Calculated properties

[ωB97M-V//ωB97X-D3(BJ)] gaseous MoCp2(NH2)2, name: diamidobis(cyclopentadienyl)molybdenum (remark: a ground state's spin is unsure): C 2p contribution to the orbital occupied by the extra electron at the optimized anion geometry = 16 %